Calculated properties

| Formula | Symmetry | System | Functional | Remark | Isotropic ⁸⁹Y hyperfine coupling a [MHz] | Axial ⁸⁹Y hyperfine coupling b (A∥ = a + 2b) [MHz] |
|---|---|---|---|---|---|---|
| cubic Y₂O₃ | Ia3̄, cubic | Al–Zr defect pair (Al_Y–Zr_Y), charge 0, spin 1/2, on the Y site with 6 O at a mean 2.28 Å and the Y site with 6 O at a mean 2.28 Å, about C1 symmetry, nucleus: Y with 6 O at 2.26 to 2.34 Å, 3.85 Å from the atom with the most spin | DD-PBE0 on HSE06 geometries | hardly checked against measurements for such a metal; the orbital term is left out, and may be large; the isotropic part lacks core polarization | -20.0 | -1.01 |
| alpha-Al2O3 | R-3c | Y on Al's site next to interstitial H, charge 0, spin 1/2, about C1 symmetry, nucleus: Y with 6 O at 2.06 to 2.29 Å, part of the defect, 2.78 Å from the atom with the most spin | DFT-HSE06 | this charge is never the stable one; the isotropic part lacks core polarization | 2.16 | 0.07 |
| ferroelectric orthorhombic HfO₂ | - | F–Y defect pair (F_O–Y_Hf), charge +1, spin 1/2, on the O site with 3 Hf at a mean 2.10 Å, about C1 symmetry, nucleus: Y with 6 O at 2.19 to 2.36 Å and 1 F at 2.20 Å, part of the defect, 2.36 Å from the atom with the most spin | r2SCAN on HSE06 geometries | the electron may be partly the host's own; the isotropic part lacks core polarization | 1.80 | -0.53 |